Calculated properties

(112) tetragonal LaPt2Ge2 surface by r2SCAN → surface formation energy 1.05 J/m²
TmPd2In (Fm-3m) by r2SCAN → cell volume per atom 18.7 Å³/atom
anion-initiated AlGaAs2 on GaAs under −0.4% strain by PBEsol → barrier strain magnitude 0.532 %
LiRhBi (F-43m, #216) by r²SCAN+rVV10 → total magnetic moment per atom 0.00 μB/atom
cubic CsPbBr3 (Pm-3m) by r²SCAN+rVV10 → density ρ 4.72 g/cm3, energy relative to the most stable decomposition products 34 meV per atom, E_coh 3.11 eV atom⁻¹ [expt.: CsPbBr3 (orthorhombic, Pnma): density = 4.87 g/cm³ (300 K)]
Ba3MgAl8 (P4/mmm, #123) by r2SCAN → ΔH_f -0.23 eV atom⁻¹
Nb5Ga4 (P63/mcm, #193) by r2SCAN → density ρ 8.28 g/cm3, energy relative to the most stable decomposition products 16 meV per atom, E_coh 5.26 eV atom⁻¹, DOS at E_F 0.37 per eV per atom
Ra2BaZrO5 (P4/mmm, #123) by r2SCAN → cell volume per atom 18.9 Å³/atom
Hg dopant in Ga30In6N36 by VASP (HSE06 on PBE+U geometries) → log10 of the capture coefficient for holes -7.53 cm³/s, rate coefficient for radiative electron capture 0.205 10⁻¹³ cm³/s
BaSrHf2O6 (I-42m), ion: Cu, by: interstitial, directions: 1 by r²SCAN (on a learned potential's structures, which DFT didn't relax again where its forces were small, with any size correction from that potential's own relaxations) → activation energy for interstitial copper hopping 1.65 eV
La4Bi (I4/m, #87) by r²SCAN+rVV10 → calculated band gap 0.00 eV
TlBi(PO4)2 (Pm) by r²SCAN+rVV10 → density ρ 6.67 g/cm3, energy relative to the most stable decomposition products 33 meV per atom, E_coh 4.85 eV atom⁻¹
(001) B11 TiAu surface by r2SCAN → WF 4.80 eV
NaYPo2 (R-3m, #166) by HSE06 → calculated E_g (direct) 2.43 eV
LiBe4AlN4 (C2/m), N vacancy by the study of a defect in DD-RSH-CAM (on r²SCAN's structures) → E_C − E_D of the anion vacancy (DD-RSH-CAM) 1.52 eV, DD-RSH-CAM acceptor transition level of the defect relative to the valence band maximum 5.17 eV, min(E_T − E_V, E_C − E_T) for the deepest defect level in DD-RSH-CAM 1.60 eV
wurtzite (2H) GaN layer 16 µm thick with a dopant density of 4 × 10^15 cm^-3 by Golden-rule ionisation rates on PBE orbitals with energies corrected to HSE06 → impact ionisation threshold for holes 4.49 eV